Computed values

formula & case & functional & remark & result \\
\hline
gas-phase reaction MoCl$_2$F$_4$ + HCl → MoCl$_3$F$_3$ + HF & - & ωB97X-D3(BJ) & - & reaction entropy at 298 K and 1 bar -2.2 J/(mol K); zero-point contribution to the reaction enthalpy 3.6 kJ/mol \\
the gas-phase ligand exchange Ti(CH3CH(CH3)O)4 + BH3 → TiH(CH3CH(CH3)O)3 + BH2OCH(CH3)2 & - & ωB97X-D3(BJ) & - & reaction entropy at 298 K and 1 bar 38.3 J/(mol K); zero-point contribution to the reaction enthalpy 6.5 kJ/mol \\
gas-phase reaction MoH2Cp2 + cyclo[NHSiH2NHSiH2] → MoH(NHSiH2NHSiH3)Cp2 & second reactant: a molecular model of a silazane ring of two Si; surface modeled: silicon nitride & ωB97X-D3(BJ) & a structure keeps a stray imaginary mode & reaction entropy at 298 K and 1 bar -152.4 J/(mol K); zero-point contribution to the reaction enthalpy 5.8 kJ/mol \\
gas-phase reaction HfF$_3$I + HI → HfF$_2$I$_2$ + HF & - & ωB97X-D3(BJ) & - & reaction entropy at 298 K and 1 bar -4.4 J/(mol K); zero-point contribution to the reaction enthalpy 6.8 kJ/mol \\
the gas-phase protolysis RhCl(CO)2 + CH3OH → Rh(CH3O)(CO)2 + HCl & - & ωB97X-D3(BJ) & - & reaction entropy at 298 K and 1 bar -15.1 J/(mol K) \\